Calculated properties

β-Sn-type InSb, (001) biaxial strain, ε<sub>∥</sub> = -1% by SCAN => density of electronic states g(E) within roughly 0.4 eV on either side of the Fermi level 0.388 states/eV per atom
corundum-type Ti2O3 [R-3c] by DFT-r2SCAN (remark: doubtful) => density of electronic states g(E) within roughly 0.4 eV on either side of the Fermi level 0.419 states/eV per atom
GaBSb<sub>2</sub> [R3m] by DFT-PBEsol => density of electronic states g(E) within roughly 0.4 eV on either side of the Fermi level 0.093 states/eV per atom
MnTaSe<sub>2</sub>Te<sub>2</sub> [P-6m2] by r2SCAN+rVV10 (remark: not the ground state) => density of electronic states g(E) within roughly 0.4 eV on either side of the Fermi level 0.460 states/eV per atom, spin polarization near the Fermi level 25.30 %, largest atomic spin magnetic moment 3.426 μB
HfZrN [Pmn2<sub>1</sub>], neutral zirconium vacancy, supercell size: 24 atoms by DFT-PBEsol => density of electronic states g(E) within roughly 0.4 eV on either side of the Fermi level 0.569 states/eV per atom
IrWO<sub>5</sub> [Amm2], neutral oxygen vacancy (next to 2 W), supercell size: 28 atoms by DFT-PBEsol => density of electronic states g(E) within roughly 0.4 eV on either side of the Fermi level 0.359 states/eV per atom
NbWS<sub>4</sub> [Pmma], neutral tungsten-on-niobium antisite, supercell size: 24 atoms by PBE+D3(BJ) (remark: doubtful) => density of electronic states g(E) within roughly 0.4 eV on either side of the Fermi level 0.339 states/eV per atom
CaCu5-type LaNi5 [P6/mmm] by optB88-vdW => density of electronic states g(E) within roughly 0.4 eV on either side of the Fermi level 1.098 states/eV per atom, spin polarization near the Fermi level -27.89 %, largest atomic spin magnetic moment 0.312 μB
Ag<sub>5</sub>Pb<sub>2</sub>O<sub>6</sub> [P-31m] by PBE+D3(BJ) => density of electronic states g(E) within roughly 0.4 eV on either side of the Fermi level 0.117 states/eV per atom
Ti<sub>5</sub>TaAl<sub>2</sub>C<sub>4</sub> [P3m1] by rev-vdW-DF2 => density of electronic states g(E) within roughly 0.4 eV on either side of the Fermi level 0.321 states/eV per atom
Ga5Al3N3As5 [P3m1] by DFT-PBE => density of electronic states g(E) within roughly 0.4 eV on either side of the Fermi level 0.063 states/eV per atom
Pt<sub>3</sub>S<sub>2</sub>Se<sub>4</sub> [C2/m], neutral sulfur vacancy, supercell size: 27 atoms by DFT-PBEsol => density of electronic states g(E) within roughly 0.4 eV on either side of the Fermi level 0.297 states/eV per atom